DFT results

When AlCN2Ti2 (I4mm, no. 107) (pressure: 8 GPa) is calculated with HSE06, the calculated E_gap is 0.0 eV.

We ran r²SCAN on CoCuAl4 (C2/m) and found that its ρ is 4.795 g cm⁻³, its mean nearest-neighbour distance is 2.553 Å, its unit cell dimension a is 8.455 Å, its unit cell dimension b is 3.477 Å, its c-axis length is 5.776 Å and its conventional unit-cell parameter β is 110.0 °.